Simulation summary

When scission of surface-bound CHCCH into surface-bound CHC and CH on W(110) is calculated with optB88-vdW//rev-vdW-DF2 (remark: not checked against measurements), the reaction energy (each species adsorbed separately) is -1.20 eV.
When Si0.5Ge0.5(100)-(2×1), with one H on each dimer atom, after adsorbing 3.3 HF per nm² (1.23 nm² supercell) is calculated with r2SCAN+rVV10 (remark: a rebuilt layer, which a real surface needn't reach; one random arrangement of the alloy; this method missed its lab check on level shifts), the highest occupied level of the slab (relative to vacuum) is -5.45 eV and the lowest unoccupied level of the slab (relative to vacuum) is -3.86 eV.
When the band of the O-H stretch of OH bonded to Si (one mode per cell) at the reacting site after the step O-H* + O-MoCl4* → (O)2MoCl3* + HCl (earlier: MoCl5 binds at O-H and loses Cl as HCl) on amorphous SiO2 with 4.1 OH per nm² (1.5 nm² cell) is calculated with rev-vdW-DF2 (remark: such values missed their lab check in r2SCAN+rVV10; one small patch, and a learned potential made the glass; the product may have lower forms), the harmonic wavenumber is 3715 cm-1.
We ran r2SCAN meta-GGA on Cl at a vacancy trap on the Al sublattice of Ru2Al3 (I4/mmm) (symmetry-distinct Al site of lowest energy, 4 Cl–Ru and 5 Cl–Al contacts) and found that its vibrational energy ħω of Cl in the fixed host (lowest of three modes) is 36 meV, its vibrational energy ħω of Cl in the fixed host (middle of three modes) is 39 meV and its vibrational energy ħω of Cl in the fixed host (highest of three modes) is 39 meV.
We ran PBE0-D3(BJ) on the gas-phase reaction AuCl(PMe3) → AuCl + PMe3 and found that its Au-P distance to the leaving ligand in the reactant is 2.222 Å, its total Wiberg-Mayer bond order to the leaving ligand is 0.64, its relaxed force constant of the bond that breaks is 239 N/m, its Bader charge on the leaving ligand in the reactant is 0.49 e and its electronic dissociation energy to unrelaxed fragments is 313 kJ/mol.
We ran r2SCAN+rVV10 on the reaction Mo(CO)6 → MoC6O6(NH2)* (in which the surface's Si-N bond parts, with what it took from the surface in brackets) at a full inhibitor layer of acetylacetone (enol) (bound by Hacac + NH2* → C5H7O2* + NH3; 3.4 per nm²) on amorphous Si3N4 with 4.3 NH2 and 4.3 NH per 100 Å² of surface (surface cell area 1.16 nm²) (remark: not checked against measurements; from a constrained structure, not a true saddle; its edge-sharing tetrahedra may be unusually reactive; one patch of a glass that a learned potential made; the slab has a lower form) and found that its transition-state energy (relative to the separated reactants) is 3.88 eV, its activation barrier (from the adsorbed state) is 4.39 eV and its shift of the transition-state energy by the inhibitor (inhibited less uninhibited surface, each at its best site) is 2.88 eV.
When a slab model of the orthorhombic Pca21 HfO2 (001) surface (free-standing, 6 cation layers) (ε_biaxial = -1.5%, 1 OH⁻(ads) on P+ and 1 H⁺(ads) on P− per cell of area 25 Å², polar axis ∥ [001]) is calculated with r2SCAN+rVV10 (remark: not checked against measurements), the polar displacement in the film's middle as a share of the bulk's (along the bulk's direction) is 106 %, the polar displacement of the cations relative to the anions in the film's middle (in-plane magnitude) is 0.009 Å and the polar displacement of the cations relative to the anions in the film's middle (toward the positive face) is 0.314 Å.
We ran LAK on r2SCAN geometries on a Ga atom (bonded to 4 O; 3.70 Å from the defect) at an O vacancy holding one H (charge +1; as H on metal; the missing O was bonded to 2 Ga and 1 Zn; nearest metals Ga at 1.7 Å, Zn at 1.8 Å, Ga at 2.8 Å, Zn at 3.4 Å and Ga at 3.7 Å) in low-density amorphous InGaZnO4 (5.24 g/cm³) (remark: such values missed their lab check; a learned potential made the glass; the structure isn't a minimum in HSE06; includes a lasting rearrangement of the glass) and found that its quadrupole coupling C_Q of ⁷¹Ga is -16.7 MHz.
When the gas-phase reaction Hf(NMe2)4 + H2S → Hf(NMe2)3(SH) + HNMe2 is calculated with r2SCAN-D4//PBE0-D3(BJ) (remark: not checked against measurements; the reactants first form a complex; the barrier from the reactants' complex may be much higher), the activation enthalpy at 298 K (one step, from separated reactants) is -14.3 kJ/mol.
When a free-standing (110) slab of tetragonal (P42/nmc) Hf0.5Zr0.5O2 with 6 cation layers (2 NH3 adsorbed on each side of the slab per 26 Å² cell, Hf and Zr on alternating planes, indexed to a 3.6 × 3.6 × 5.2 Å bulk cell) is calculated with r2SCAN+rVV10 (remark: not checked against measurements; it may have no barrier to the lower form; only metastable), the mean bond length of O bound to 4 cations (at the surface) is 2.21 Å, the mean Bader charge of O bound to 4 cations (at the surface) is -1.34 e, the mean bond length of OH bound to 2 cations (at the surface) is 2.30 Å and the mean Bader charge of OH bound to 2 cations (at the surface) is -0.72 e.
We ran scalar-relativistic r2SCAN on an isolated pair of neutral Li and Sc atoms (lowest electronic state found, relative to the separate atoms) (remark: not checked against measurements) and found that its interaction energy (1.3 Å apart) is 5.958 eV, its interaction energy (1.4 Å apart) is 4.071 eV, its interaction energy (1.5 Å apart) is 2.834 eV, its interaction energy (1.6 Å apart) is 1.976 eV, its interaction energy (1.8 Å apart) is 0.835 eV and its interaction energy (2 Å apart) is 0.117 eV.
When monoclinic (P21/c) HfO2 with C on 12.5% of the cation sites (stress-free, one quasi-random Hf28C4O64 cell) is calculated with r2SCAN meta-GGA (remark: not checked against measurements), the shortest edge of the pseudocubic cell is 5.116 Å, the middle edge of the pseudocubic cell is 5.145 Å and the longest edge of the pseudocubic cell is 5.352 Å.
When a near-interfacial regular Si-O bond in model 2 of the amorphous SiO2/InGaZnO4 stack, both layers being amorphous (2.1 Å into the amorphous SiO2 from interface 1, total charge 0, reaction: Si-O + a free H atom → Si• + H-O) is calculated with HSE06 hybrid DFT (remark: one path at one site in one model; an end point may not be fully relaxed; the path dips below its start; the path dips below its end; not checked against measurements), the reaction energy (final less initial state) is 0.32 eV.
When thermal ALD of Ru on Ru(10-15) from RuCp2, then HCOOH (doses: 10 Pa for 2 s then 100 Pa for 10 s, with 5 s purges) is calculated with a mean-field microkinetic model on r2SCAN+rVV10//rev-vdW-DF2 (worse than guessing on published processes) (remark: this model missed its lab check; every site acts as a step edge in the model; the precursor already loosens a ligand as it lands; the model has no sink for the precursor's carbon, so any that stays limits growth; no sign that the precursor is stable), the highest temperature of the ALD window (scanned from 50 to 400 °C) is 400 °C.
We ran ωB97M-V//ωB97X-D3(BJ) on gaseous As(OEt)2 (name: diethoxoarsenic) and found that its change in the cation's energy on relaxing from the neutral's geometry is -0.91 eV and its change in the anion's energy on relaxing from the neutral's geometry is -0.32 eV.
We ran r2SCAN+rVV10 on the reaction Ru(tmm)(CO)3 → C7H5O3Ru* + H* (by C-H scission; Ru(tmm)(CO)3 = tricarbonyl(trimethylenemethane)ruthenium) at a full inhibitor layer of pyridine (bound by pyridine → C5H4N* + ½ H2; 4.6 per nm²), less one molecule per cell, on clean (110) surface of molybdenum (surface cell area 1.54 nm²) (remark: the inhibitors move aside, over an unknown barrier) and found that its reacting C-H distance at the transition state is 1.54 Å, its reacting H-Mo distance at the transition state is 1.81 Å and its reacting C-Mo distance at the transition state is 2.30 Å.
When substitutional W solute on the Sc site at a coherent (111) twin boundary in Al3Sc (scandium trialuminide) (Pm-3m) (twin and matrix are mirror images) is calculated with RPBE on rescaled r2SCAN geometries (VASP) (remark: not checked against measurements; the reference site may not be converged), the segregation energy (on the site nearest the fault plane, negative if bound) is 0.025 eV and the segregation energy (on the lowest site near the fault, negative if bound) is -0.101 eV.
We ran r2SCAN meta-GGA on the interstitial-type Frank partial dislocation in CdTe (cadmium telluride) (F-43m) (partial with b = 1/3⟨111⟩ bounding a (111) stacking fault, ξ ∥ ⟨110⟩, lowest-energy core of those found, dipole supercell with cores 24 Å apart) (remark: the same calculation in HSE06 missed its lab check) and found that its highest filled level above the bulk valence band (over both cores, with a bulk gap of 1.17 eV) is 0.26 eV and its lowest empty level above the bulk valence band (over both cores, with a bulk gap of 1.17 eV) is 1.15 eV.
We ran r2SCAN+rVV10 on a free-standing (101) slab of tetragonal (P42/nmc) ZrO2 with 5 cation layers (indexed with a = 3.6 Å, b = 3.6 Å, c = 5.2 Å, 1 × (3 O → 2 N) per face per 45 Å² cell) (remark: not checked against measurements; it may have no barrier to the lower form; only metastable) and found that its mean bond length in cation layer 1 (counted from the face with the higher vacuum level) is 2.128 Å, its mean bond length in cation layer 2 (counted from the face with the higher vacuum level) is 2.164 Å, its mean bond length in cation layer 3 (counted from the face with the higher vacuum level) is 2.145 Å, its mean bond length in cation layer 4 (counted from the face with the higher vacuum level) is 2.160 Å and its mean bond length in cation layer 5 (counted from the face with the higher vacuum level) is 2.120 Å.
We ran B3LYP-D4/C-PCM on the second transition state in the aqueous cleavage of the Ge-Ge bond of GeH(OH)2-GeH3 (a cluster model of germanium) by water (3 further explicit waters, in pure water, direct path with no adduct; at this point: 2 H transfers) and found that its Ge-Ge distance (bond to the leaving group) is 4.162 Å and its magnitude of the imaginary frequency is 1323 cm-1.
We ran HSE06 on r2SCAN geometries on a Zn atom (bonded to 4 O; 3.69 Å from the defect) at an O vacancy (charge +2; the missing O was bonded to 1 In, 2 Ga and 1 Zn; nearest metals Zn at 2.3 Å, In at 2.6 Å, Ga at 2.8 Å, Ga at 2.9 Å and Ga at 3.1 Å) in non-crystalline In–Ga–Zn oxide with [In]:[Ga]:[Zn] = 1:3:6 (remark: such values missed their lab check; a learned potential made the glass) and found that its quadrupole coupling C_Q of ⁶⁷Zn is 12.3 MHz.
When gaseous Ti(GeH3)Cl3⁺ (doublet, rearranged, cation of: trichloro(germyl)titanium) is calculated with ωB97X-D3(BJ), the Ti-Ge distance is 3.660 Å and the shortest Ti-Cl distance is 2.141 Å.
We ran transition-state theory on r2SCAN+rVV10 on the reaction Mo(NtBu)2(NMe2)2 → Mo(NtBu)2(NMe2)* + NMe2* (Mo(NtBu)2(NMe2)2 = bis(tert-butylimido)bis(dimethylamido)molybdenum) at a full inhibitor layer of aniline (bound by aniline → C6H6N* + ½ H2; 4.5 per nm²) on bare TiN(100) slab (at a gas pressure of 10 Pa, in a 1.78 nm² simulation cell) (remark: not checked against measurements; from a constrained structure, not a true saddle; its electronic state is in doubt; with estimated vibrations) and found that its Arrhenius activation energy of the reaction from the adsorbed state (250 °C) is 5.44 eV, its log10 of the prefactor of the reaction from the adsorbed state in s⁻¹ (250 °C) is 8.6 and its log10 of the rate constant of the reaction from the adsorbed state in s⁻¹ (250 °C) is -43.9.
When the initial uptake of MoCl5 with no inhibitor on bare WC(0001), ending in W versus amorphous SiO2 with 4.1 OH per nm² (precursor at 10 Pa) is calculated with transition-state theory on optB88-vdW//r2SCAN+rVV10 (no better than guessing on published processes) (remark: r2SCAN+rVV10 missed its lab check on sticking probabilities; first steps on ideal surfaces, not a film's selectivity; one patch of a glass that a learned potential made; the slab has a lower form; this approach missed its lab check on selectivity; uptake on SiO2 may be too low; uptake on WC(0001) may be too high), the log10 of the uptake rate on WC(0001) over that on SiO2 (250 °C) is 0.0, the log10 of the uptake rate on WC(0001) over that on SiO2 (400 °C) is 0.4 and the log10 of the uptake rate on WC(0001) over that on SiO2 (550 °C) is 1.